Computed values

NaAgGa2Te4 (I-4, tetragonal) | DFT-PBEsol | transverse speed of sound in a polycrystal 1.258 km/s | elastic Debye temperature 133.9 K
InAl3Sb2As2 (R3m, rhombohedral) | WC (remark: doubtful: the gap is so narrow that the bands may be inverted) | hole mass (harmonic mean over directions) 0.095 m_e